DFT results

2H-MoS2 in P6_3/mmc, Sr_Mo center
functional: HSE06
nearest-neighbour Sr–S distance, charge state 0: 2.63 Å
Δr(Sr) from the lattice site, q = 0: 0.33 Å
nearest-neighbour Sr–S distance, charge state -1: 2.67 Å
Δr(Sr) from the lattice site, q = -1: 0.02 Å
nearest-neighbour Sr–S distance, charge state -2: 2.65 Å
Δr(Sr) from the lattice site, q = -2: 0.02 Å